Simulation summary

r2SCAN+rVV10//rev-vdW-DF2 gives gaseous GaC13H27O2 in the saturated vapor over solid Ga2(C5H9O2)2(C4H9)4 (C5H9O2 has SMILES [O-]CC1CCCO1, C4H9 has SMILES [CH2-]C(C)C) (molecular crystal (hypothetical), prototype: Al analogue, space group: P1̄, f.u. per primitive cell: 1) (remark: the same calculation in rev-vdW-DF2 missed its lab check on differences between like compounds; melting and decomposition are ignored) an equilibrium mole fraction at the temperature corresponding to a vapor pressure of 1 mmHg of 0.031.

r2SCAN-D4//rev-vdW-DF2 predicts that gaseous Ga2(C11H23NO3)2(Me)2 in the saturated vapor over solid Ga2(C11H23NO3)2(Me)2 (C11H23NO3 has SMILES COCCN(CC(C)(C)[O-])CC(C)(C)[O-]) (molecular crystal (hypothetical), prototype: Al analogue, space group: P1̄, f.u. per primitive cell: 1) (remark: the same calculation in rev-vdW-DF2 missed its lab check on differences between like compounds; melting and decomposition are ignored; this method overstates metal-organics' vapor pressures, on average over tenfold) has an equilibrium mole fraction at the temperature corresponding to a vapor pressure of 1 mmHg of 0.90.

PBE0-D4//rev-vdW-DF2 gives gaseous GaC9F6H16NO2 in the saturated vapor over solid Ga2(C7H10F6NO2)2(Me)4 (C7H10F6NO2 has SMILES COCCNCC([O-])(C(F)(F)F)C(F)(F)F) (molecular crystal, P21/c symmetry, primitive-cell Z = 2, hypothetical structure with the In analogue as template) (remark: the same calculation in rev-vdW-DF2 missed its lab check on differences between like compounds; melting and decomposition are ignored; this method overstates metal-organics' vapor pressures, on average over tenfold; the molecule's bonds changed as the crystal relaxed, so its structure may be wrong; the molecule's bonding changes as it leaves the crystal) an equilibrium mole fraction at the temperature corresponding to a vapor pressure of 1 mmHg of 1.

r2SCAN-D4//rev-vdW-DF2 predicts that gaseous PbC9H25NOSi2 in the saturated vapor over solid Pb2(hmds)2(OiPr)2 (molecular crystal, SG P1̄, 1 f.u./primitive cell) (remark: the same calculation in rev-vdW-DF2 missed its lab check on differences between like compounds; melting and decomposition are ignored; this method overstates metal-organics' vapor pressures, on average over tenfold) has an equilibrium mole fraction at the temperature corresponding to a vapor pressure of 1 mmHg of 0.0025.

rev-vdW-DF2 predicts that gaseous BiF5 in the saturated vapor over solid BiF5 (chain structure, space group I4/m, 1 formula unit per primitive cell) (remark: this method missed its lab check on differences between like compounds; melting and decomposition are ignored; the crystal's bond lengths may be wrong, to judge by measurements; this functional's sublimation energies depend on the pseudopotentials) has an equilibrium mole fraction at the temperature corresponding to a vapor pressure of 1 mmHg of 0.013.